Calculated properties

Calculations on Ca on Hf's site next to F on O's site in monoclinic HfO2 (space group P21/c) (charge 0, spin 1/2, on the O site with 3 Hf at a mean 2.08 Å, about C1 symmetry, nucleus: Hf with 7 O at 2.02 to 2.34 Å, 2.04 Å from the atom with the most spin) with PBEsol on HSE06 geometries (remark: this charge is never the stable one) yield a Voronoi spin population of the atom of -0.011 electrons.
Calculations on a Zn substitutional on Si (Zn_Si) in β-SiC (3C polytype, charge -1, spin 1/2, about C3v symmetry, nucleus: Si with 4 C at 1.84 to 1.90 Å, 4.93 Å from the atom with the most spin, mean of 3 alike) with HSE06 yield a Voronoi spin population of the atom of 0.007 electrons, a p contribution to the site's PAW-sphere spin magnetisation of 0.003 electrons and a d-orbital spin population in the atom's PAW sphere of 0.003 electrons.